Calculated properties

We ran DFT-r2SCAN on tetragonal LaRuRh$_2$B (P4/mmm) and found that its phonon-induced electrical resistivity parallel to the basal plane at 300 K is 22.30 μΩ-cm, its c-axis ρ$_e$-ph at 300 K is 18.96 μΩ-cm, its electron-phonon interaction constant lambda is 0.440 and its 300 K electron mean free path is 8.683 nm.

When hexagonal ScV$_3$B$_8$ (P6/mmm) is calculated with DFT-r2SCAN, the phonon-induced electrical resistivity parallel to the basal plane at 300 K is 10.79 μΩ-cm, the c-axis ρ$_e$-ph at 300 K is 17.28 μΩ-cm, the electron-phonon interaction constant lambda is 0.255 and the 300 K electron mean free path is 11.52 nm.

We ran DFT-r2SCAN on hexagonal Sc$_2$TeSe (P$\bar{6}$m2) and found that its phonon-induced electrical resistivity parallel to the basal plane at 300 K is 57.62 μΩ-cm, its c-axis ρ$_e$-ph at 300 K is 42.64 μΩ-cm, its electron-phonon interaction constant lambda is 0.303 and its 300 K electron mean free path is 4.912 nm.

When hexagonal YNi$_2$Zn (P6$_3$/mmc) is calculated with DFT-r2SCAN, the phonon-induced electrical resistivity parallel to the basal plane at 300 K is 15.72 μΩ-cm, the c-axis ρ$_e$-ph at 300 K is 25.30 μΩ-cm, the electron-phonon interaction constant lambda is 0.306 and the 300 K electron mean free path is 6.970 nm.